Simulation summary

With DFT (r2SCAN), we obtain for Mo2CuRh in I4/mmm (remark: doubtful) a room-temperature resistivity of 61.3 uOhm cm.